First-principles data

Task: estimate the harmonic transition-state theory on rev-vdW-DF2 result for isomerization of the cyclic adsorbate cyclo[CCCH2CHCCCHCH]* to ring-opened CCH2CHCCCHCHC* on Ir(100) (remark: this method missed its lab check on barriers).
Answer: log10 k_fwd (s⁻¹) at 200 °C 1.0, log10 k_fwd (s⁻¹) at 300 °C 3.2, log10 k_fwd (s⁻¹) at 400 °C 4.8 and common logarithm of the rate constant of the back reaction in s⁻¹ at 300 °C -4.2